hydrogenated amorphous silicon nitride (SiN:H) with 20% H (modelled as Si44N62H26), one NO molecule, at one cell's lowest site, centred 2.97 Å from the nearest atom of the undisturbed glass, closest contact N to H 2.44 Å; r2SCAN on r2SCAN+rVV10 geometries (remark: not checked against measurements; the glass is a bond-switching model; the search can miss sites where the gas takes an electron or reacts; a lower site may be missing); energy of solution from the gas phase (negative if energetically favourable): -0.21 eV